First-principles data

crystal & space group & system & method & remark & ²⁹Si isotropic hyperfine coupling constant [MHz] & ²⁹Si dipolar hyperfine coupling T (A∥ = a_iso + 2T) [MHz] \\
\hline
4H-SiC & P63mc & Be_C, 4H polytype, charge +1, spin 3/2, on the quasi-cubic site of C, about C3v symmetry, nucleus: Si with 4 C at 1.87 to 1.90 Å, 4.76 Å from the atom with the most spin, mean of 3 alike & DD-PBE0 on HSE06 geometries & this charge is never the stable one; the isotropic part lacks core polarization & -4.90 & -1.14 \\